Calculated properties

HSE06 on r2SCAN+rVV10 geometries run on rutile TiO2 with 1 Ti replaced by Nd and 1 by Ta in a supercell of 8 formula units, lowest arrangement found, stress-free, space group P1 (remark: not checked against measurements; functionals give different forms of the rutile cell; 4f levels left out) finished: calculated band gap = 3.70 eV
HSE06 on r2SCAN+rVV10 geometries run on monoclinic Hf0.5Zr0.5O2, space group P21/c, with Ge substituted on 25% of the cation sublattice, stress-free, one quasi-random Hf12Zr12Ge8O64 cell (remark: not checked against measurements; the monoclinic phase is strongly distorted) finished: calculated band gap (counting any defect levels) = 5.04 eV
HSE06 on r2SCAN+rVV10 geometries run on polar orthorhombic (space group No. 29) ZrO2 co-substituted with Gd (12.5% of cation sites) and Ti (6.25% of cation sites) plus compensating O-site vacancies (3.12% of O sites), stress-free, one quasi-random Zr26Gd4Ti2O62 cell, lowest unconstrained path found for polarization reversal in 32 formula units (remark: the polar phase is strongly distorted; 4f levels left out) finished: calculated band gap (at the transition state) = 4.62 eV
r2SCAN+rVV10 run on 180° DW on (11-20) in wurtzite-type ZnS, the armchair inversion boundary, at -2% biaxial strain across the polar axis (remark: not checked against measurements; small changes of the gap are unreliable) finished: calculated band gap (of a single domain, on the supercell's k-mesh) = 2.77 eV, calculated band gap (with the walls, on the supercell's k-mesh) = 2.83 eV, valence band edge relative to a single domain's = 0.01 eV, conduction band edge relative to a single domain's = 0.06 eV
HSE06 on r2SCAN+rVV10 geometries run on P21/c monoclinic phase of ZrO2 with N dopants at 6.25% of anion sites and charge-neutralizing O vacancies at 3.12% of sites, stress-free, Zr32O58N4 cell (remark: not checked against measurements) finished: calculated band gap (counting any defect levels) = 4.40 eV
HSE06 on r2SCAN+rVV10 geometries run on wurtzite AlN with 33.3% In on the cation sublattice, stress-free, one quasi-random Al32In16N48 cell (remark: this method missed its lab check) finished: calculated band gap (counting any defect levels) = 3.23 eV
HSE06 on r2SCAN+rVV10 geometries run on zinc blende GaN with Yb on 4.17% of the cation sites, stress-free, one quasi-random Ga46Yb2N48 cell (remark: this method missed its lab check; 4f levels left out) finished: calculated band gap (counting any defect levels) = 3.09 eV
r2SCAN+rVV10 run on 4-layer MoS2 with AbA BcB AbA BaB stacking, sites lettered from the bottom, anions in capitals (remark: not checked against measurements) finished: calculated band gap = 1.13 eV
PBEsol run on t-phase Hf0.5Zr0.5O2 (P42/nmc) with 6.25% La (cation-site basis) and 1.56% compensating O vacancies (O-site basis), clamped to the polar phase's (111) plane at +2% biaxial strain, in its own lowest orientation, one quasi-random Hf15Zr15La2O63 cell (remark: not checked against measurements; the tetragonal cell is distorted, and is tetragonal only on average) finished: calculated band gap (counting any defect levels) = 3.69 eV
HSE06 on r2SCAN+rVV10 geometries run on wurtzite Al0.75Sc0.25N with 16.7% Ga on the cation sublattice, (0001) film at -3% biaxial strain, one quasi-random Al28Sc12Ga8N48 cell, uniform polarization reversal through the layered hexagonal structure finished: calculated band gap (at the transition state) = 3.45 eV
r2SCAN run on wurtzite AlN with Gd on 4.17% of the cation sites, stress-free, one quasi-random Al46Gd2N48 cell (remark: the same calculation in HSE06 missed its lab check; 4f levels left out) finished: calculated band gap (counting any defect levels) = 4.55 eV
r2SCAN+rVV10 run on 180° DW on (100) in o-Hf0.75Zr0.25O2 (Pca21), with the tetragonal pattern kept and the polar layers shifted by half a cell, cations ordered with one Zr in each 12-atom cell (remark: not checked against measurements) finished: calculated band gap (of a single domain, on the supercell's k-mesh) = 4.70 eV, calculated band gap (with the walls, on the supercell's k-mesh) = 4.66 eV, valence band edge relative to a single domain's = 0.01 eV, conduction band edge relative to a single domain's = -0.04 eV
HSE06 on r2SCAN+rVV10 geometries run on Hf0.5Zr0.5O2, polar orthorhombic phase (Pca21), (001) film at -2% biaxial strain, one quasi-random Hf16Zr16O64 cell, lowest unconstrained path found for polarization reversal in 32 formula units finished: calculated band gap (at the transition state) = 5.74 eV
LDA run on monolayer α-In2Se3, at +2% biaxial strain, relaxed from a polar start, fourfold metal below and sixfold above (remark: not checked against measurements) finished: calculated band gap = 0.68 eV
HSE06 on r2SCAN+rVV10 geometries run on t-phase Hf0.5Zr0.5O2 (P42/nmc) with 3.12% Mg (cation-site basis) and 1.56% compensating O vacancies (O-site basis), clamped to the polar phase's (111) plane at -1% biaxial strain, in its own lowest orientation, one quasi-random Zr16Hf15MgO63 cell (remark: not checked against measurements; the tetragonal cell is distorted, and is tetragonal only on average) finished: calculated band gap (counting any defect levels) = 5.67 eV
HSE06 on r2SCAN+rVV10 geometries run on wurtzite GaN with La on 33.3% of the cation sites, (0001) film at +1% biaxial strain, one quasi-random Ga32La16N48 cell (remark: this method missed its lab check) finished: calculated band gap (counting any defect levels) = 2.27 eV
LDA run on rutile-phase TiO2, (110) film at 0% biaxial strain, space group P42/mnm (remark: not checked against measurements) finished: calculated band gap = 1.84 eV
r2SCAN run on Tm-doped monoclinic HfO2 (P21/c) with Tm on 12.5% of cation sites and charge-compensating vacancies on 3.12% of O sites, stress-free, one quasi-random Hf28Tm4O62 cell (remark: not checked against measurements; 4f levels left out) finished: calculated band gap (counting any defect levels) = 4.18 eV
LDA run on Zn-Ti co-doped wurtzite GaN with 4.17% Zn and 4.17% Ti on the cation sites, stress-free, one quasi-random Ga44Zn2Ti2N48 cell (remark: the same calculation in HSE06 missed its lab check) finished: calculated band gap (counting any defect levels) = 2.07 eV
r2SCAN+rVV10 run on antipolar Pbca Hf0.5Zr0.5O2 co-doped with 3.12% La and 3.12% Y on the cation sublattice and charge-compensated by 1.56% vacancies on the O sublattice, stress-free, one quasi-random Hf15Zr15LaYO63 cell (remark: not checked against measurements) finished: calculated band gap (counting any defect levels) = 4.20 eV
HSE06 on r2SCAN+rVV10 geometries run on the 180° domain wall on (21-30) in wurtzite ZnO, an IDB* with a kink every 2½ cells, whose step moves those kinks, at -3% biaxial strain across the polar axis (remark: not checked against measurements; small changes of the gap are unreliable) finished: calculated band gap (of a single domain, on the supercell's k-mesh) = 2.50 eV, calculated band gap (with the walls, on the supercell's k-mesh) = 2.51 eV, valence band edge relative to a single domain's = 0.03 eV, conduction band edge relative to a single domain's = 0.05 eV
HSE06 on r2SCAN+rVV10 geometries run on layered hexagonal AlN alloyed with Cr (41.7% of the cation sublattice), flat layers imposed, stress-free, one quasi-random Al28Cr20N48 cell (remark: this method missed its lab check; an electronic state is unsure; a structure has almost no gap, so the k-mesh may be too coarse) finished: calculated band gap (counting any defect levels) = 1.11 eV
r2SCAN+rVV10 run on Ba:HfO2 in the non-polar Pbcn phase, with Ba on 6.25% of cation sites and compensating V_O on 3.12% of O sites, stress-free, one quasi-random Hf30Ba2O62 cell (remark: not checked against measurements) finished: calculated band gap (counting any defect levels) = 4.76 eV
DD-PBE0 on r2SCAN+rVV10 geometries run on CaZrO3 perovskite, (110) film at +2% biaxial strain, space group Pnma (remark: not checked against measurements) finished: calculated band gap = 6.12 eV